When GaAlPAs [P3m1] is calculated with PBEsol, the hole mass (harmonic mean over directions) is 0.195 m_e.

We ran PET-OMAD-S (machine-learned potential) on AgTl$_5$ [P4/mmm] and found that its bulk modulus is 38 GPa.